Simulation summary

We ran DFT (r2SCAN) on CsCdAs (C2/m) and found that its mean distance between the cadmium site and the 5 closest atoms is 2.791 Å.